Calculated properties

| Compound | Space group | Method | Remark | Energy of mixing from Bi2InSe4Cl and Bi2InTe4Cl in the C2/m structure [meV/atom] |
|---|---|---|---|---|
| Bi2InTe3SeCl | Cm | rev-vdW-DF2 | doubtful: it includes the strain energy of another functional's geometry | 0.699 |